Computed values

## additional phosphorus atom in the amorphous W4N matrix, inserted into the largest voids, then relaxed, average over sites
RPBE on r²SCAN geometries results
remark: not checked against measurements; a learned potential made the glass
insertion energy relative to bulk P: -0.63 eV